With r2SCAN+rVV10, we obtain for β-V2O5 [P21/m] a V 3d electron count per atom (filled states) of 2.9, a mean energy of the filled vanadium 3d states measured from the valence band edge of -3.28 eV, an O 2p electron count per atom (filled states) of 4.7 and a mean energy of the filled oxygen 2p states measured from the valence band edge of -2.43 eV.
Calculations on V5Ru6Ge [P2/m] with r2SCAN meta-GGA yield a V 3d electron count per atom (filled states) of 3.8, a mean energy of the filled vanadium 3d states measured from the Fermi level of -2.63 eV, a Ru 4d electron count per atom (filled states) of 7.4, a mean energy of the filled ruthenium 4d states measured from the Fermi level of -3.28 eV, a Ge 4s electron count per atom (filled states) of 1.3 and a mean energy of the filled germanium 4s states measured from the Fermi level of -10.29 eV.
Calculations on Sc2O2IBr [C2/m] with r2SCAN+rVV10 yield a Br 4p electron count per atom (filled states) of 5.4 and a mean energy of the filled bromine 4p states measured from the valence band edge of -2.12 eV.
With r2SCAN+rVV10, we obtain for Ba5As2OSe [Cmc21] a Ba 5p electron count per atom (filled states) of 5.9, a mean energy of the filled barium 5p states measured from the valence band edge of -13.31 eV, an As 4s electron count per atom (filled states) of 1.8, a mean energy of the filled arsenic 4s states measured from the valence band edge of -8.93 eV, an As 4p electron count per atom (filled states) of 4.9 and a mean energy of the filled arsenic 4p states measured from the valence band edge of -0.94 eV.
With r2SCAN meta-GGA, we obtain for La3Au2Zn9 [Immm] a Zn 3d electron count per atom (filled states) of 10 and a mean energy of the filled zinc 3d states measured from the Fermi level of -7.47 eV.
Calculations on Gd2O2(CO3) [Cmcm] with r2SCAN meta-GGA yield a Gd 5d electron count per atom (filled states) of 1.2, a mean energy of the filled gadolinium 5d states measured from the valence band edge of -2.46 eV, a Gd 4f electron count per atom (filled states) of 7.1, a mean energy of the filled gadolinium 4f states measured from the valence band edge of -2.28 eV, a C 2p electron count per atom (filled states) of 1.4 and a mean energy of the filled carbon 2p states measured from the valence band edge of -6.41 eV.
Calculations on Gd2GeO5 [P21/c] with r2SCAN meta-GGA yield a Gd 5d electron count per atom (filled states) of 1.1, a mean energy of the filled gadolinium 5d states measured from the valence band edge of -2.40 eV, a Gd 4f electron count per atom (filled states) of 7.1, a mean energy of the filled gadolinium 4f states measured from the valence band edge of -2.19 eV, a Ge 4s electron count per atom (filled states) of 0.5 and a mean energy of the filled germanium 4s states measured from the valence band edge of -6.56 eV.
Calculations on Rb3NaIr2O9 [P63/mmc] with r2SCAN meta-GGA yield a Rb 4p electron count per atom (filled states) of 6.0, a mean energy of the filled rubidium 4p states measured from the Fermi level of -9.75 eV, an Ir 5d electron count per atom (filled states) of 5.9, a mean energy of the filled iridium 5d states measured from the Fermi level of -6.04 eV, an O 2p electron count per atom (filled states) of 4.8 and a mean energy of the filled oxygen 2p states measured from the Fermi level of -3.30 eV.